DFT results

Q: What does DFT (LDA) give for zinc blende Al0.67Sc0.33N with Ga on 8.33% of the cation sites (stress-free, one quasi-random Al28Sc16Ga4N48 cell)?
A: The lattice constant a is 4.505 Å.

Q: What does r²SCAN+rVV10 give for Ce-doped polar orthorhombic HfO2 (Pca2₁) with Ce on 6.25% of cation sites ((111) film, +2% biaxial strain, one Hf30Ce2O64 SQS, lowest-barrier unconstrained switching path found, 32 f.u.) (remark: not checked against measurements; the saddle is unconfirmed)?
A: The energy barrier for polarization reversal is 28.3 meV per formula unit.